Calculated properties

At the hybrid DFT (HSE06) level, GeO3Tl2 (P-1, No. 2) (carriers: electrons) shows an electron mass in HSE06, in the lightest direction of 0.42 mₑ, an electron mass in HSE06, in the heaviest direction of 2.22 mₑ, an assured density-of-states mass of the electrons in HSE06 of 0.74 mₑ, a complexity factor of the electrons in HSE06 of 1.2, an assured complexity factor of the electrons in HSE06 of 1.2 and a least vertical distance from the electrons' band to the next, near its edge, in HSE06 of 0.53 eV.

According to hybrid DFT (HSE06), Ga2TaSbO8 (P2/c) (carriers: electrons) has an electron mass in HSE06, in the lightest direction of 0.33 mₑ, an electron mass in HSE06, in the heaviest direction of 0.87 mₑ, an assured density-of-states mass of the electrons in HSE06 of 0.46 mₑ, a complexity factor of the electrons in HSE06 of 1, an assured complexity factor of the electrons in HSE06 of 1 and a least vertical distance from the electrons' band to the next, near its edge, in HSE06 of 0.60 eV.